Crystal & Space group & System & Functional & Result \\
\hline
Ca2Cd2As2Te & R-3m & interstitial H & r2SCAN, against HSE06's band edges & defect's donor level, below the conduction-band bottom 0.45 eV; defect's acceptor level, above the valence-band top 0.95 eV; defect's deepest level, from the nearer band edge 0.45 eV; formation energy of interstitial H⁺ at the valence-band top 1.02 eV \\
Ba$_3$SiTe$_5$ & #33 & $\mathrm{H_{i}}$ defect & r2SCAN, against HSE06's band edges & defect's donor level, below the conduction-band bottom 1.15 eV; defect's acceptor level, above the valence-band top 0.83 eV; defect's deepest level, from the nearer band edge 0.83 eV; formation energy of interstitial H⁺ at the valence-band top 0.41 eV \\
Be$_2$Al$_3$PN$_6$ & #157 & $\mathrm{Co_{i}}$ defect & r2SCAN, against HSE06's band edges & defect's donor level, below the conduction-band bottom 2.96 eV; defect's acceptor level, above the valence-band top 4.08 eV; defect's deepest level, from the nearer band edge 2.96 eV \\
Be$_{13}$C$_5$N$_2$ & #5 & $\mathrm{H_{i}}$ defect & r2SCAN, against HSE06's band edges & defect's donor level, below the conduction-band bottom 1.48 eV; defect's acceptor level, above the valence-band top 0.77 eV; defect's deepest level, from the nearer band edge 0.77 eV; formation energy of interstitial H⁺ at the valence-band top 1.24 eV \\